I6BrCl in P1
functional: r²SCAN+D4
calculated density: 4.43 g cm⁻³
energy relative to competing phases: 43 meV per atom

CsNaMoO4 in Pc
functional: r²SCANh
theoretical smallest direct band-gap energy Eg,dir: 6.13 eV
calculated density: 3.27 g cm⁻³
energy relative to competing phases: 36 meV per atom